Relaxed structures from a DFT study of C on P's site at the Ga core of the Lomer edge dislocation in GaP (F-43m)

They can include metastable forms and reference structures, such as a clean host or a free molecule. Learned potentials proposed many of the starting structures, and made any amorphous part.

The defect in the dipole's cell (CGa280P279, charge +1), relaxed in r2SCAN:
560
Lattice="19.1433 -19.3605 -1.9294 19.1434 19.3605 1.9258 0 0 15.4207" pbc="T T T"
Ga 19.172 -17.299 -0.002
P 17.367 -15.868 -0.002
P 21.187 -15.918 -0.004
Ga 19.653 -11.767 -0.002
Ga 23.492 -11.801 -0.004
Ga 15.908 -11.671 0
Ga 12.146 -11.509 0
P 25.489 -10.452 -0.003
P 21.591 -10.386 -0.003
P 10.207 -10.257 0
P 14.076 -10.263 0.001
P 17.815 -10.332 -0.001
Ga 8.324 -6.392 -0.019
Ga 12.118 -6.411 0.008
Ga 15.846 -6.285 -0.015
Ga 19.584 -6.219 -0.002
Ga 23.444 -6.205 -0.003
Ga 27.375 -6.122 -0.003
Ga 31.322 -6.124 -0.003
P 10.229 -5.122 -0.034
P 6.469 -5.026 0.001
P 13.927 -4.992 -0.012
P 17.647 -4.838 0.001
P 21.46 -4.825 -0.002
P 25.35 -4.768 -0.003
P 33.348 -4.77 -0.003
P 29.349 -4.655 -0.003
Ga 9.108 -1.145 0.003
Ga 5.35 -0.782 0.006
Ga 15.097 -0.784 0.001
Ga 1.477 -0.712 0
Ga 18.944 -0.714 0.001
Ga 22.828 -0.669 -0.002
Ga 35.875 -0.669 -0.004
Ga 26.78 -0.575 -0.003
Ga 31.922 -0.575 -0.003
P 18.79 -18.646 1.925
Ga 17.583 -14.507 1.925
Ga 21.396 -14.548 1.923
P 23.406 -13.2 1.923
P 19.541 -13.136 1.925
P 15.835 -12.995 1.927
Ga 10.207 -8.965 1.927
Ga 14.068 -8.966 1.926
Ga 17.811 -8.985 1.922
Ga 21.594 -8.995 1.924
Ga 25.481 -9.019 1.924
Ga 29.349 -9.028 1.924
P 8.286 -7.686 1.913
P 12.139 -7.706 1.929
P 15.933 -7.607 1.917
P 19.684 -7.588 1.925
P 23.526 -7.609 1.924
P 27.415 -7.56 1.925
Ga 10.232 -3.88 1.917
Ga 6.597 -3.698 1.917
Ga 13.834 -3.725 1.94
Ga 17.464 -3.482 1.929
Ga 21.283 -3.451 1.926
Ga 25.221 -3.37 1.925
Ga 33.48 -3.372 1.924
Ga 29.35 -3.222 1.925
P 8.479 -2.417 1.898
P 11.979 -2.42 1.865
P 4.928 -2.124 1.925
P 15.494 -2.134 1.926
P 19.283 -2.064 1.927
P 23.142 -2.032 1.926
P 35.561 -2.032 1.924
P 27.151 -1.927 1.925
P 31.552 -1.927 1.924
Ga 7.873 1.845 1.927
Ga 12.538 1.789 1.907
Ga 3.89 2.019 1.926
Ga 16.525 2.012 1.928
Ga 20.386 2.059 1.926
Ga 24.172 2.118 1.925
Ga 34.529 2.119 1.924
Ga 27.699 2.575 1.925
Ga 31 2.573 1.925
P 10.206 2.984 1.925
P 5.995 3.331 1.923
P 14.404 3.305 1.915
P 18.369 3.44 1.927
P 22.19 3.492 1.926
P 25.755 3.77 1.925
P 32.943 3.769 1.925
P 29.35 4.12 1.925
Ga 8.267 7.426 1.928
Ga 12.144 7.422 1.928
Ga 16.061 7.553 1.928
Ga 19.901 7.588 1.926
Ga 23.65 7.69 1.926
Ga 27.413 7.851 1.925
P 10.206 8.887 1.927
P 14.065 8.905 1.927
P 17.963 8.969 1.927
P 21.738 9.024 1.925
P 25.482 9.099 1.927
Ga 23.688 13.049 1.921
Ga 19.964 13.135 1.926
Ga 16.108 13.151 1.926
P 18.092 14.533 1.926
P 21.904 14.518 1.927
Ga 23.491 -11.801 3.85
Ga 8.305 -6.409 3.849
P 10.216 -5.154 3.85
P 6.47 -5.016 3.841
Ga 9.008 -1.184 3.831
Ga 11.429 -1.193 3.817
Ga 5.328 -0.782 3.85
P 7.434 0.517 3.847
Ga 10.206 4.458 3.849
Ga 6.153 4.721 3.849
Ga 14.252 4.7 3.845
Ga 25.502 10.404 3.846
P 23.617 11.738 3.85
Ga 19.169 -17.299 3.852
P 17.366 -15.867 3.853
P 21.183 -15.915 3.852
Ga 19.651 -11.765 3.851
Ga 15.907 -11.669 3.854
Ga 12.146 -11.507 3.853
P 25.489 -10.453 3.851
P 21.59 -10.386 3.852
P 10.205 -10.256 3.853
P 14.076 -10.259 3.853
P 17.813 -10.328 3.851
Ga 12.123 -6.417 3.856
Ga 15.872 -6.31 3.857
Ga 19.592 -6.222 3.854
Ga 23.448 -6.206 3.853
Ga 27.377 -6.123 3.852
Ga 31.322 -6.124 3.852
P 13.956 -5.026 3.867
P 17.657 -4.841 3.855
P 21.467 -4.826 3.854
P 25.353 -4.769 3.852
P 33.348 -4.77 3.852
P 29.35 -4.654 3.852
Ga 15.097 -0.796 3.85
Ga 1.47 -0.712 3.853
Ga 18.947 -0.714 3.854
Ga 22.83 -0.67 3.853
Ga 35.872 -0.669 3.851
Ga 26.781 -0.575 3.853
Ga 31.921 -0.575 3.852
P 12.993 0.509 3.853
P 3.522 0.67 3.852
P 16.894 0.666 3.855
P 20.769 0.714 3.854
P 24.655 0.786 3.853
P 34.047 0.786 3.851
P 28.229 1.295 3.853
P 30.47 1.293 3.853
Ga 18.158 4.806 3.854
Ga 21.973 4.852 3.854
Ga 25.657 5.092 3.852
Ga 33.042 5.091 3.853
Ga 29.35 5.366 3.853
P 8.247 5.974 3.852
P 12.164 5.97 3.852
P 16.142 6.147 3.85
P 20.012 6.219 3.853
P 23.721 6.366 3.853
P 27.417 6.57 3.853
P 31.283 6.57 3.853
Ga 14.073 10.337 3.854
Ga 17.957 10.357 3.855
Ga 21.737 10.364 3.851
P 16.028 11.747 3.854
P 12.141 11.799 3.854
P 19.868 11.767 3.853
Ga 18.275 15.909 3.853
Ga 22.098 15.88 3.852
P 20.28 17.297 3.851
P 18.788 -18.645 5.78
Ga 17.583 -14.505 5.78
Ga 21.393 -14.545 5.778
P 23.405 -13.197 5.779
P 19.539 -13.132 5.781
P 15.835 -12.994 5.782
Ga 10.208 -8.969 5.781
Ga 14.07 -8.97 5.783
Ga 17.821 -8.995 5.785
Ga 21.597 -8.997 5.78
Ga 25.483 -9.02 5.779
Ga 29.349 -9.029 5.778
P 8.278 -7.7 5.778
P 12.141 -7.708 5.782
P 15.944 -7.622 5.788
P 19.688 -7.591 5.782
P 23.528 -7.611 5.78
P 27.416 -7.561 5.779
Ga 10.216 -3.877 5.775
Ga 6.577 -3.71 5.768
Ga 13.84 -3.715 5.789
Ga 17.469 -3.487 5.782
Ga 21.285 -3.452 5.781
Ga 25.222 -3.371 5.78
Ga 33.478 -3.372 5.779
Ga 29.35 -3.222 5.78
P 8.457 -2.427 5.761
P 11.967 -2.422 5.784
P 4.918 -2.127 5.775
P 15.499 -2.131 5.782
P 19.283 -2.064 5.782
P 23.142 -2.032 5.781
P 35.558 -2.032 5.778
P 27.151 -1.927 5.78
P 31.55 -1.927 5.779
Ga 7.863 1.846 5.765
Ga 12.549 1.834 5.771
Ga 3.885 2.02 5.777
Ga 16.527 2.011 5.781
Ga 20.387 2.06 5.781
Ga 24.173 2.118 5.781
Ga 34.527 2.119 5.779
Ga 27.698 2.576 5.78
Ga 30.999 2.573 5.78
P 10.205 2.989 5.778
P 5.991 3.335 5.778
P 14.418 3.325 5.782
P 18.37 3.44 5.782
P 22.191 3.493 5.782
P 25.755 3.771 5.78
P 32.943 3.77 5.781
P 29.35 4.12 5.781
Ga 8.267 7.424 5.778
Ga 12.144 7.419 5.779
Ga 16.056 7.543 5.781
Ga 19.9 7.587 5.78
Ga 23.653 7.695 5.778
Ga 27.411 7.852 5.78
P 10.206 8.885 5.78
P 14.064 8.902 5.781
P 17.958 8.963 5.781
P 21.737 9.024 5.778
P 25.486 9.108 5.775
Ga 19.965 13.138 5.779
Ga 23.693 13.057 5.774
Ga 16.108 13.152 5.781
P 18.091 14.533 5.78
P 21.904 14.521 5.777
Ga 19.17 -17.299 7.706
P 17.366 -15.866 7.708
P 21.186 -15.915 7.706
Ga 19.652 -11.765 7.711
Ga 23.492 -11.801 7.707
Ga 15.909 -11.671 7.71
Ga 12.146 -11.508 7.71
P 25.49 -10.452 7.707
P 21.591 -10.386 7.709
P 10.206 -10.256 7.71
P 14.078 -10.262 7.71
P 17.815 -10.329 7.716
Ga 8.303 -6.419 7.71
Ga 12.123 -6.425 7.71
Ga 15.869 -6.309 7.718
Ga 19.592 -6.223 7.71
Ga 23.448 -6.207 7.708
Ga 27.377 -6.123 7.707
Ga 31.321 -6.124 7.707
P 10.215 -5.157 7.706
P 6.458 -5.036 7.686
P 13.947 -5.021 7.718
P 17.655 -4.842 7.71
P 21.465 -4.826 7.709
P 25.352 -4.769 7.708
P 33.346 -4.771 7.707
P 29.35 -4.655 7.707
Ga 9.007 -1.152 7.654
Ga 11.423 -1.169 7.715
Ga 5.314 -0.786 7.696
Ga 15.101 -0.798 7.708
Ga 1.464 -0.714 7.706
Ga 18.947 -0.715 7.709
Ga 22.829 -0.67 7.709
Ga 35.87 -0.67 7.706
Ga 26.781 -0.575 7.708
Ga 31.92 -0.575 7.707
P 7.419 0.522 7.696
P 12.996 0.515 7.706
P 3.518 0.671 7.706
P 16.893 0.667 7.711
P 20.768 0.714 7.709
P 24.654 0.786 7.709
P 34.046 0.786 7.707
P 28.229 1.295 7.708
P 30.469 1.293 7.708
Ga 10.205 4.468 7.697
Ga 6.152 4.725 7.702
Ga 14.249 4.7 7.716
Ga 18.157 4.806 7.709
Ga 21.974 4.855 7.708
Ga 25.657 5.093 7.708
Ga 33.041 5.093 7.708
Ga 29.35 5.367 7.708
P 8.246 5.978 7.707
P 12.164 5.972 7.709
P 16.14 6.146 7.714
P 20.011 6.22 7.708
P 23.722 6.37 7.707
P 27.416 6.571 7.708
P 31.283 6.573 7.707
Ga 14.072 10.336 7.708
Ga 17.956 10.357 7.707
Ga 21.734 10.363 7.704
Ga 25.494 10.394 7.706
P 16.027 11.746 7.708
P 23.613 11.735 7.698
P 12.14 11.799 7.708
P 19.866 11.766 7.705
Ga 18.271 15.908 7.707
Ga 22.089 15.877 7.704
P 20.274 17.297 7.706
P 8.464 -2.488 9.543
P 18.787 -18.644 9.635
Ga 17.584 -14.507 9.636
Ga 21.398 -14.548 9.635
P 23.409 -13.201 9.635
P 19.543 -13.137 9.637
P 15.836 -12.996 9.638
Ga 10.209 -8.97 9.64
Ga 14.071 -8.972 9.638
Ga 17.812 -8.985 9.645
Ga 21.594 -8.995 9.637
Ga 25.481 -9.019 9.635
Ga 29.348 -9.027 9.635
P 8.282 -7.696 9.644
P 12.143 -7.711 9.637
P 19.684 -7.588 9.639
P 23.525 -7.61 9.636
P 27.414 -7.56 9.635
Ga 6.537 -3.753 9.617
Ga 17.463 -3.49 9.638
Ga 21.281 -3.453 9.637
Ga 25.219 -3.371 9.635
Ga 33.477 -3.373 9.634
Ga 29.349 -3.223 9.635
P 4.912 -2.134 9.624
P 15.486 -2.136 9.638
P 19.277 -2.065 9.637
P 23.138 -2.032 9.636
P 35.558 -2.032 9.634
P 27.149 -1.927 9.636
P 31.55 -1.928 9.635
Ga 12.518 1.803 9.631
Ga 7.881 1.864 9.591
Ga 3.889 2.023 9.626
Ga 16.518 2.013 9.635
Ga 20.384 2.059 9.636
Ga 24.171 2.118 9.636
Ga 34.528 2.119 9.634
Ga 27.698 2.576 9.635
Ga 30.999 2.573 9.635
P 10.201 2.999 9.632
P 5.998 3.338 9.633
P 18.364 3.439 9.638
P 22.188 3.493 9.636
P 25.754 3.771 9.635
P 32.943 3.77 9.635
P 29.349 4.12 9.635
Ga 8.267 7.426 9.635
Ga 12.142 7.422 9.636
Ga 16.061 7.553 9.636
Ga 19.9 7.588 9.635
Ga 23.652 7.693 9.635
Ga 27.412 7.852 9.636
P 10.206 8.888 9.636
P 14.064 8.904 9.636
P 17.962 8.969 9.636
P 21.737 9.024 9.632
P 25.484 9.105 9.636
Ga 23.678 13.041 9.628
Ga 19.959 13.133 9.633
Ga 16.106 13.15 9.636
P 18.088 14.532 9.634
P 21.897 14.515 9.629
P 15.932 -7.607 9.655
Ga 10.23 -3.945 9.672
Ga 13.841 -3.743 9.661
P 11.938 -2.431 9.689
P 14.395 3.306 9.654
Ga 8.421 -1.434 11.547
Ga 19.173 -17.3 11.564
P 17.368 -15.868 11.564
P 21.19 -15.917 11.563
Ga 19.653 -11.768 11.564
Ga 23.492 -11.801 11.563
Ga 15.907 -11.671 11.566
Ga 12.147 -11.51 11.565
P 25.489 -10.452 11.563
P 21.591 -10.387 11.563
P 10.207 -10.258 11.566
P 14.076 -10.262 11.566
P 17.816 -10.333 11.566
Ga 8.306 -6.418 11.581
Ga 12.139 -6.427 11.563
Ga 15.841 -6.282 11.586
Ga 19.583 -6.22 11.566
Ga 23.443 -6.205 11.564
Ga 27.375 -6.123 11.563
Ga 31.321 -6.124 11.563
P 10.225 -5.168 11.606
P 6.461 -5.036 11.556
P 13.924 -4.979 11.628
P 17.644 -4.837 11.569
P 21.458 -4.825 11.565
P 25.349 -4.769 11.563
P 33.347 -4.77 11.562
P 29.348 -4.655 11.562
Ga 5.253 -0.81 11.564
Ga 15.138 -0.807 11.579
Ga 1.457 -0.718 11.564
Ga 18.947 -0.719 11.567
Ga 22.827 -0.67 11.564
Ga 35.869 -0.67 11.561
Ga 26.779 -0.575 11.563
Ga 31.92 -0.575 11.562
P 12.951 0.496 11.602
P 7.417 0.585 11.559
P 3.506 0.686 11.563
P 16.899 0.678 11.569
P 20.765 0.714 11.565
P 24.652 0.785 11.564
P 34.046 0.786 11.562
P 28.228 1.295 11.563
P 30.469 1.293 11.563
Ga 10.204 4.469 11.569
Ga 6.158 4.724 11.564
Ga 14.254 4.715 11.567
Ga 18.158 4.808 11.564
Ga 21.973 4.853 11.563
Ga 25.657 5.092 11.563
Ga 33.042 5.091 11.563
Ga 29.35 5.366 11.563
P 8.248 5.979 11.564
P 12.164 5.975 11.565
P 16.145 6.155 11.564
P 20.012 6.221 11.563
P 23.72 6.367 11.562
P 27.416 6.57 11.563
P 31.283 6.57 11.563
Ga 14.071 10.337 11.564
Ga 17.956 10.358 11.564
Ga 21.732 10.36 11.561
Ga 25.496 10.396 11.565
P 16.027 11.747 11.564
P 23.612 11.732 11.558
P 12.14 11.799 11.564
P 19.867 11.767 11.562
Ga 18.268 15.905 11.562
Ga 22.079 15.865 11.558
P 20.272 17.296 11.56
Ga 11.995 -1.582 11.859
P 18.796 -18.647 13.491
Ga 17.584 -14.507 13.492
Ga 21.396 -14.547 13.491
P 23.407 -13.199 13.489
P 19.542 -13.136 13.491
P 15.835 -12.996 13.493
Ga 10.213 -8.969 13.493
Ga 14.067 -8.971 13.495
Ga 17.817 -8.991 13.493
Ga 21.595 -8.996 13.491
Ga 25.481 -9.019 13.491
Ga 29.348 -9.027 13.491
P 8.275 -7.711 13.497
P 12.142 -7.706 13.499
P 15.938 -7.62 13.495
P 19.685 -7.589 13.492
P 23.526 -7.61 13.491
P 27.414 -7.56 13.49
Ga 10.419 -3.791 13.47
Ga 6.581 -3.746 13.487
Ga 13.612 -3.589 13.544
Ga 17.418 -3.487 13.497
Ga 21.264 -3.451 13.492
Ga 25.214 -3.371 13.491
Ga 33.48 -3.373 13.49
Ga 29.348 -3.223 13.49
P 8.514 -2.485 13.544
C 11.933 -2.53 13.536
P 4.942 -2.135 13.502
P 15.426 -2.146 13.507
P 19.247 -2.07 13.495
P 23.128 -2.033 13.491
P 35.563 -2.033 13.489
P 27.146 -1.927 13.49
P 31.551 -1.928 13.49
Ga 12.566 1.833 13.533
Ga 7.896 1.861 13.537
Ga 3.896 2.022 13.501
Ga 16.527 2.017 13.503
Ga 20.387 2.06 13.493
Ga 24.172 2.118 13.491
Ga 34.529 2.119 13.49
Ga 27.699 2.575 13.491
Ga 31 2.573 13.49
P 10.215 3.002 13.5
P 6.006 3.333 13.491
P 14.42 3.334 13.495
P 18.371 3.442 13.493
P 22.19 3.493 13.491
P 25.755 3.771 13.49
P 32.944 3.769 13.49
P 29.35 4.12 13.49
Ga 8.268 7.426 13.494
Ga 12.143 7.422 13.494
Ga 16.06 7.552 13.493
Ga 19.9 7.587 13.491
Ga 23.65 7.69 13.49
Ga 27.412 7.85 13.491
P 10.206 8.888 13.492
P 14.064 8.905 13.492
P 17.962 8.968 13.491
P 21.737 9.023 13.489
P 25.482 9.1 13.49
Ga 23.678 13.04 13.487
Ga 19.962 13.134 13.491
Ga 16.107 13.151 13.492
P 18.09 14.532 13.491
P 21.901 14.517 13.491
Ga 11.531 -1.384 15.17
P 7.469 0.504 15.425
P 12.97 0.451 15.4
P 3.538 0.666 15.419
P 16.898 0.668 15.424
P 20.768 0.713 15.419
P 24.654 0.785 15.418
P 34.049 0.785 15.417
P 28.23 1.294 15.418
P 30.471 1.293 15.418
Ga 10.206 4.468 15.431
Ga 6.154 4.723 15.421
Ga 14.258 4.714 15.426
Ga 18.16 4.808 15.422
Ga 21.974 4.853 15.419
Ga 25.657 5.092 15.418
Ga 33.042 5.091 15.418
Ga 29.351 5.366 15.418
P 8.247 5.979 15.421
P 12.166 5.975 15.422
P 16.147 6.156 15.421
P 20.013 6.221 15.419
P 23.721 6.367 15.418
P 27.417 6.57 15.418
P 31.283 6.57 15.419
Ga 14.071 10.337 15.42
Ga 17.956 10.358 15.419
Ga 21.732 10.361 15.418
Ga 25.49 10.388 15.42
P 16.027 11.747 15.419
P 23.612 11.733 15.417
P 12.14 11.799 15.42
P 19.867 11.767 15.419
Ga 18.276 15.906 15.419
Ga 22.098 15.87 15.421
P 20.285 17.295 15.419
